Computed values

* polar orthorhombic (Pca21) HfO2 with Ba on 3.12% of the cation sites and compensating vacancies on 1.56% of the O sites, (001) film at -1% biaxial strain, one quasi-random Hf31BaO63 cell, single domain, axis 1 the long one and 3 along the polarization as counted from fluorite: LDA (remark: not checked against measurements) elastic stiffness constant C44 95 GPa, elastic stiffness constant C55 99 GPa, elastic stiffness constant C66 137 GPa
* polar Pca2₁ phase of Hf0.5Zr0.5O2 doped with N on 3.12% of anion sites and compensated by vacancies on 1.56% of O sites, fully relaxed (zero stress), one Hf16Zr16O61N2 SQS realization, single ferroelectric domain, Voigt axes 1 ∥ long lattice vector and 3 ∥ P counted from fluorite: PBEsol (remark: not checked against measurements) elastic stiffness constant C44 81 GPa, elastic stiffness constant C55 84 GPa, elastic stiffness constant C66 117 GPa
* Dy-doped polar orthorhombic HfO2 (Pca2₁) with Dy on 12.5% of cation sites and charge-compensating vacancies on 3.12% of O sites, fully relaxed (zero stress), one Hf28Dy4O62 SQS realization, single ferroelectric domain, Voigt axes 1 ∥ long lattice vector and 3 ∥ P counted from fluorite: HSE06 (remark: not checked against measurements) elastic stiffness constant C44 80 GPa, elastic stiffness constant C55 59 GPa, elastic stiffness constant C66 103 GPa
* orthorhombic Pca2_1 HfO2 with La and Ti on 12.5% and 6.25% of the cation sites and compensating V_O on 3.12% of the O sites, fully relaxed (zero stress), one Hf26La4Ti2O62 SQS realization, single ferroelectric domain, Voigt axes 1 ∥ long lattice vector and 3 ∥ P counted from fluorite: r²SCAN (remark: not checked against measurements; the polar phase is strongly distorted) elastic stiffness constant C44 72 GPa, elastic stiffness constant C55 30 GPa, elastic stiffness constant C66 78 GPa
* Ba/Ta co-substituted Pca2₁ Hf0.5Zr0.5O2 (Ba on 6.25% of cation sites, Ta on 12.5% of cation sites), fully relaxed (zero stress), one Hf13Zr13Ta4Ba2O64 SQS realization, single ferroelectric domain, Voigt axes 1 ∥ long lattice vector and 3 ∥ P counted from fluorite: PBEsol (remark: not checked against measurements) elastic stiffness constant C44 81 GPa, elastic stiffness constant C55 75 GPa, elastic stiffness constant C66 103 GPa
* polar orthorhombic (Pca21) Hf0.5Zr0.5O2 with Er on 12.5% of the cation sites and compensating vacancies on 3.12% of the O sites, stress-free, one quasi-random Hf14Zr14Er4O62 cell, single domain, axis 1 the long one and 3 along the polarization as counted from fluorite: r²SCAN+rVV10 (remark: not checked against measurements) elastic stiffness constant C44 74 GPa, elastic stiffness constant C55 64 GPa, elastic stiffness constant C66 100 GPa
* polar orthorhombic (Pca21) HfO2, (101) film at -2% biaxial strain, single domain, axis 1 the long one and 3 along the polarization as counted from fluorite: PBEsol (remark: not checked against measurements) elastic stiffness constant C44 97 GPa, elastic stiffness constant C55 101 GPa, elastic stiffness constant C66 146 GPa
* polar orthorhombic (Pca21) HfO2 with Sc on 9.38% of the cation sites and P on 9.38% of the cation sites, stress-free, one quasi-random Hf26Sc3P3O64 cell, single domain, axis 1 the long one and 3 along the polarization as counted from fluorite: LDA (remark: not checked against measurements) elastic stiffness constant C44 80 GPa, elastic stiffness constant C55 69 GPa, elastic stiffness constant C66 91 GPa
* Sr/W co-substituted Pca2₁ ZrO2 (Sr on 3.12% of cation sites, W on 3.12% of cation sites), fully relaxed (zero stress), one Zr30SrWO64 SQS realization, single ferroelectric domain, Voigt axes 1 ∥ long lattice vector and 3 ∥ P counted from fluorite: PBEsol (remark: not checked against measurements) elastic stiffness constant C44 78 GPa, elastic stiffness constant C55 77 GPa, elastic stiffness constant C66 113 GPa
* polar orthorhombic (Pca21) HfO2 with Y on 6.25% of the cation sites and compensating vacancies on 1.56% of the O sites, (001) film at -1% biaxial strain, one quasi-random Hf30Y2O63 cell, single domain, axis 1 the long one and 3 along the polarization as counted from fluorite: r²SCAN+rVV10 (remark: not checked against measurements) elastic stiffness constant C44 94 GPa, elastic stiffness constant C55 92 GPa, elastic stiffness constant C66 134 GPa
* polar orthorhombic (Pca21) HfO2 with Sr on 3.12% of the cation sites and compensating vacancies on 1.56% of the O sites, (111) film at +3% biaxial strain, one quasi-random Hf31SrO63 cell, single domain, axis 1 the long one and 3 along the polarization as counted from fluorite: r²SCAN (remark: not checked against measurements) elastic stiffness constant C44 72 GPa, elastic stiffness constant C55 18 GPa, elastic stiffness constant C66 83 GPa
* Zr-doped Pca21 HfO2, 50% of cation sites, with (100)-layered dopants occupying adjacent cation planes in sequence, zero external stress, Hf16Zr16O64 periodic cell, one domain, index 1 for the long axis and 3 for the polar axis, pointing along P relative to fluorite: PBEsol (remark: not checked against measurements) elastic stiffness constant C44 87 GPa, elastic stiffness constant C55 89 GPa, elastic stiffness constant C66 128 GPa
* Y-doped polar orthorhombic HfO2 (Pca2₁) with Y on 12.5% of cation sites and charge-compensating vacancies on 3.12% of O sites, coherently strained (111) film, +2% biaxial, disorder represented by one Hf28Y4O62 quasirandom cell, single ferroelectric domain, 1-axis long, 3-axis parallel to the fluorite-referenced polarization: LDA (remark: not checked against measurements; the polar phase is strongly distorted) elastic stiffness constant C44 71 GPa, elastic stiffness constant C55 58 GPa, elastic stiffness constant C66 88 GPa
* polar orthorhombic (Pca21) ZrO2 with Al on 12.5% of the cation sites, Ti on 6.25% of the cation sites and compensating vacancies on 3.12% of the O sites, stress-free, one quasi-random Zr26Al4Ti2O62 cell, single domain, axis 1 the long one and 3 along the polarization as counted from fluorite: r²SCAN+rVV10 (remark: not checked against measurements) elastic stiffness constant C44 69 GPa, elastic stiffness constant C55 48 GPa, elastic stiffness constant C66 80 GPa
* polar orthorhombic (Pca21) HfO2 with Sn on 3.12% of the cation sites, stress-free, one quasi-random Hf31SnO64 cell, single domain, axis 1 the long one and 3 along the polarization as counted from fluorite: HSE06 (remark: not checked against measurements) elastic stiffness constant C44 99 GPa, elastic stiffness constant C55 87 GPa, elastic stiffness constant C66 134 GPa
* polar orthorhombic (Pca21) Hf0.5Zr0.5O2, coherently strained (111) film, -2% biaxial, disorder represented by one Hf16Zr16O64 quasirandom cell, single ferroelectric domain, 1-axis long, 3-axis parallel to the fluorite-referenced polarization: LDA (remark: not checked against measurements) elastic stiffness constant C44 95 GPa, elastic stiffness constant C55 107 GPa, elastic stiffness constant C66 147 GPa